Simulation summary

HSE06 gives Tl substituting for Al (site 1 of 2) in Rh5InAl4 (P4/mmm) (1 in 16) a density of electronic states g(E) within roughly 0.4 eV on either side of the Fermi level of 0.197 states/eV per atom.
r²SCAN predicts that monoclinic Fe5Co6Al intermetallic (C2/m, #12) has a density of electronic states g(E) within roughly 0.4 eV on either side of the Fermi level of 0.279 states/eV per atom, a spin polarization ratio near the Fermi energy of 2.11 % and a maximum local spin moment of 3.103 Bohr magnetons.
HSE06 gives triclinic ordered Ta0.25Nb1.75C (P-1, #2) (widely separated impurity pair) a density of electronic states g(E) within roughly 0.4 eV on either side of the Fermi level of 0.216 states/eV per atom.
PBEsol predicts that a neutral Cu-on-As antisite (Cu_As) in tetragonal Cu2AsO4 (I41/amd, #141) (periodic cell with 28 atoms) has a density of electronic states g(E) within roughly 0.4 eV on either side of the Fermi level of 0.440 states/eV per atom, a spin polarization ratio near the Fermi energy of -16.79 %, a total magnetic moment per cell of 6.766 Bohr magnetons and a maximum local spin moment of 0.549 Bohr magnetons.
rev-vdW-DF2 predicts that a neutral Ga-on-Ag antisite (Ga_Ag) in hexagonal AgGa3Al intermetallic (P63mc, #186) (periodic cell with 40 atoms) (remark: doubtful) has a density of electronic states g(E) within roughly 0.4 eV on either side of the Fermi level of 0.339 states/eV per atom.
r²SCAN predicts that a La atom occupying a Sr lattice site (La_Sr) in orthorhombic SrHgPb intermetallic (Cmc21, #36) (site fraction 1/8) has a density of electronic states g(E) within roughly 0.4 eV on either side of the Fermi level of 0.340 states/eV per atom.
HSE06+D3(BJ) predicts that an In atom occupying a Ti lattice site (In_Ti) in monoclinic HfTiSe3Te (P21/m, #11) (site fraction 1/4) (remark: doubtful: the average over energy may be far from the value at the Fermi level itself, and can even change the other way) has a density of electronic states g(E) within roughly 0.4 eV on either side of the Fermi level of 0.222 states/eV per atom.
r²SCAN+SOC predicts that Ge substituting for Si (4-fold site) in La2Pt4InSi3 (C222) (1 in 9) has a density of electronic states g(E) within roughly 0.4 eV on either side of the Fermi level of 0.472 states/eV per atom.
v2-sregTM gives a neutral Cr-on-Mg antisite (Cr_Mg) (next to 1 Cr, 1 Ga and 10 Mg) in hexagonal Mg14CrGa intermetallic (P-6m2, #187) (periodic cell with 32 atoms) a density of electronic states g(E) within roughly 0.4 eV on either side of the Fermi level of 0.413 states/eV per atom, a spin polarization ratio near the Fermi energy of -7.85 %, a total magnetic moment per cell of 12.09 Bohr magnetons and a maximum local spin moment of 3.830 Bohr magnetons.
r²SCAN+D3(BJ) predicts that the neutral Hf vacancy (V_Hf) (site 2 of 3) in trigonal Hf3Se2Te4 (P3m1, #156) (periodic cell with 36 atoms) has a density of electronic states g(E) within roughly 0.4 eV on either side of the Fermi level of 0.285 states/eV per atom.
HSE06 predicts that a Cu atom occupying a Zn lattice site (Cu_Zn) in tetragonal SrLa3Zn2 intermetallic (P4/mmm, #123) (site fraction 1/8) (remark: doubtful: the cells may be in different spin or electronic states, so their differences needn't come from the stated change) has a density of electronic states g(E) within roughly 0.4 eV on either side of the Fermi level of 0.798 states/eV per atom.
PBEsol gives tetragonal RuNi4 intermetallic (I4/m, #87) a density of electronic states g(E) within roughly 0.4 eV on either side of the Fermi level of 1.585 states/eV per atom.
r²SCAN predicts that a neutral Mg-on-Si antisite (Mg_Si) (site 1 of 2) in hexagonal Mg2Si (magnesium silicide) (P-62m, #189) (periodic cell with 54 atoms) has a density of electronic states g(E) within roughly 0.4 eV on either side of the Fermi level of 0.233 states/eV per atom.
PBEsol gives Be substituting for Co in Fe2CoGe (F-43m) (1 in 8) a density of electronic states g(E) within roughly 0.4 eV on either side of the Fermi level of 0.629 states/eV per atom, a spin polarization ratio near the Fermi energy of -1.61 % and a maximum local spin moment of 2.659 Bohr magnetons.
GFN1-xTB (tight binding) gives Mg substituting for Si (site 2 of 7) in Si7C (Pm) (1 in 28) a density of electronic states g(E) within roughly 0.4 eV on either side of the Fermi level of 0.189 states/eV per atom.
SG4 gives La substituting for Ba (5-fold site) in Ba5Al5Si (P-6m2) (1 in 15) a density of electronic states g(E) within roughly 0.4 eV on either side of the Fermi level of 0.474 states/eV per atom.
r²SCAN+SOC predicts that a Ti atom occupying a Rh lattice site (Ti_Rh) (12-fold site) in hexagonal Rh2Al5 intermetallic (P63/mmc, #194) (site fraction 1/8) has a density of electronic states g(E) within roughly 0.4 eV on either side of the Fermi level of 0.311 states/eV per atom.
LAK gives trigonal Ag4Cu5 intermetallic (P3m1, #156) a density of electronic states g(E) within roughly 0.4 eV on either side of the Fermi level of 0.283 states/eV per atom.
PBEsol predicts that tetragonal ordered CuS0.5Te0.5 (I-42d, #122) has a density of electronic states g(E) within roughly 0.4 eV on either side of the Fermi level of 0.675 states/eV per atom.
rev-vdW-DF2 predicts that neutral C at an interstitial site (C_i) in orthorhombic Ca4Cu3Zn intermetallic (Pmm2, #25) (periodic cell with 32 atoms) has a density of electronic states g(E) within roughly 0.4 eV on either side of the Fermi level of 0.580 states/eV per atom.
BEEF-vdW predicts that Ba2InGa7 (P-4m2) has a density of electronic states g(E) within roughly 0.4 eV on either side of the Fermi level of 0.295 states/eV per atom.
LDA gives a Si atom occupying an Al lattice site (Si_Al) (site 3 of 4) in trigonal ScHf3Al8 intermetallic (P3m1, #156) (site fraction 1/24) a density of electronic states g(E) within roughly 0.4 eV on either side of the Fermi level of 0.403 states/eV per atom.
r²SCAN gives a Fe atom occupying a Mo lattice site (Fe_Mo) (next to 4 Se and 2 Te) in orthorhombic TaMoSe3Te (Pmm2, #25) (25% Fe doping) a density of electronic states g(E) within roughly 0.4 eV on either side of the Fermi level of 0.468 states/eV per atom.
r²SCAN+SOC gives Sb substituting for Sn in Sc6PtSn2 (P31m) (1 in 12) a density of electronic states g(E) within roughly 0.4 eV on either side of the Fermi level of 1.127 states/eV per atom.